DFT results

With hybrid DFT (HSE06), we obtain for the (100) surface of PtNi8 (space group I4/mmm) (7.5 Å film) (remark: doubtful: the cells may be in different spin or electronic states, so their differences needn't come from the stated change) a net spin moment of 0.83 μB/atom.
With DFT (r2SCAN), we obtain for a neutral rhodium-site vacancy (VRh) in CaMg2Rh (space group No. 62) (supercell of 32 atoms) an average outward breathing displacement of the defect's nearest neighbours of 0.071 Å and a displacement d_max of the most displaced host atom of 0.095 Å.
Calculations on SrRh2Sn2 (space group No. 67) with hybrid DFT (HSE06) yield a density of states within about 0.4 eV of the Fermi energy of 0.445 states/eV per atom.
With hybrid DFT (HSE06), we obtain for TlCdAsBr6 (space group No. 149) a theoretical largest Eg near the Fermi energy of 3.074 eV and a theoretical HOMO-LUMO gap of 3.074 eV.
Calculations on CaSn2Te3(10-10) (space group No. 164) (3.9 Å thick) with hybrid DFT (HSE06) yield a theoretical energy band gap of 0.94 eV.
Calculations on MnFe2PdNi2 (space group No. 123) with r2SCAN+rVV10 yield a density of states within about 0.2 eV of the Fermi energy of 0.601 states/eV per atom, a degree of spin polarisation around EF of -56.82 % and a largest local magnetic moment (spin contribution) of 3.681 μ_B.
Calculations on an antimony-for-silicon substitution (SbSi) in Cu2SiTe3 (space group No. 43) (1 out of 4) with hybrid DFT (HSE06) yield a theoretical largest Eg near the Fermi energy of 0.570 eV and a theoretical HOMO-LUMO gap of 0.000 eV.
Calculations on AsSCl (space group No. 156) with DFT (LDA) yield a hole eff. mass (directional harmonic avg.) of 0.865 m_e.
Calculations on YPd2Si (space group No. 62) with hybrid DFT (HSE06) yield a density of states within about 0.4 eV of the Fermi energy of 0.296 states/eV per atom.
Calculations on FeCo4Pd3B8 (space group No. 1) with hybrid DFT (HSE06) yield a volume per atom of 8.5 Å³/atom.
Calculations on a neutral scandium self-interstitial (Sc_i) in ScFeSi (space group No. 129) (24-atom cell, chemical potentials of the pure elements) with DFT-PBEsol yield a defect formation enthalpy ΔHf of 2.38 eV.
Calculations on Cs3VO2S2(100) (space group No. 44) (9.8 Å thick) with MACE-MPA-0 (machine-learned potential) (remark: doubtful: the cells may differ in a second way, such as a distortion that only some of them made, so their differences needn't come from the stated change) yield a γ_surf of 0.16 J/m^2.